DFT results

Within HISS, oxygen vacancy with 2 incorporated hydrogen atoms near the interface of amorphous Al2O3 on amorphous InGaZn4O7 (0.1 Å into the amorphous Al2O3 from interface 1) (remark: one site in one model; a nearby site is lower; a lower state of another sort isn't counted; a lower structure may be missing; not checked against measurements) is found to have a binding energy (positive if bound) relative to 2 free H atoms (charge +2 before and after) of 5.62 eV.
Within optB88-vdW//rev-vdW-DF2, the decomposition of surface-bound SiH3Cl to surface-bound SiH2Cl and hydrogen adatom on Mo(111) (remark: the same calculation in rev-vdW-DF2 missed its lab check; it probably has a faster way to split) is found to have an activation barrier from the adsorbed reactant of 0.02 eV and an energy of the transition state relative to the gas-phase reactant of -1.83 eV.
An O(i)-S(Ge) pair in Ge-I (at the measured lattice, charge +2, atom: O with 2 Ge at 1.76 to 1.81 Å, part of the defect) was studied in HSE06 ΔSCF on r2SCAN geometries (remark: such values missed their lab check; one k-point can split like atoms by about 0.3 eV), where its core-level O 1s binding-energy shift (relative to interstitial O at charge 0) equals 0.74 eV.
An In atom (bonded to 5 O; to 6 O without the defect; 2.50 Å from the defect) at an O vacancy holding two H (charge +2; as one H on metal and a hydroxyl; the missing O was bonded to 2 In, 1 Ga and 1 Zn; nearest metals Ga at 1.8 Å, In at 2.2 Å, Zn at 2.5 Å, In at 2.5 Å and In at 3.6 Å) in In-Ga-Zn oxide (amorphous, 2:3:1 metal atomic ratio) was studied in LAK on r2SCAN geometries (remark: such values missed their lab check, which had only other elements; a learned potential made the glass), where its quadrupole coupling C_Q of ¹¹⁵In equals 211 MHz.
a substrate-free Hf0.5Zr0.5O2 film with a thickness of 5 cation layers, cut parallel to the (111) plane of the polar Pca21 crystal (polar axis c, Hf and Zr in alternate planes, with 1 NH3 taken up on each face per 45 Å² cell) was studied in one-shot HSE06 on r2SCAN+rVV10 orbitals and geometries (remark: not checked against measurements; sensitive to the arrangement of H; the k-mesh can miss a band edge), where its electron affinity (from the bulk band edge, polarization's positive face) equals 0.27 eV and its electron affinity (from the bulk band edge, polarization's negative face) equals 1.81 eV.
Within LAK + Boltzmann transport with a constant mean free path, TlPt5As (P4/mmm, no. 123) (r2SCAN structure) (remark: the same calculation in r2SCAN missed its lab check) is found to have an apparent carrier density from the size of the mean Hall coefficient at 295 K of 1.27 ×10²² cm⁻³ and a Hall mobility at 295 K per nm of mean free path of 1.29 cm²/(V s).
Within PBE0-D3(BJ), gaseous CH3CH(CH3)NCHCHO is found to have a C-O distance of 1.20 Å.
CH3C(C)CHC(CH)CH3 adsorbed on Ru(0001) was studied in rev-vdW-DF2, where its shortest bond from adsorbate C to surface Ru equals 1.98 Å, its shortest bond from adsorbate H to surface Ru equals 1.94 Å, its longest C-C bond length within the adsorbate equals 1.51 Å and its C-H bond length within the adsorbate equals 1.17 Å.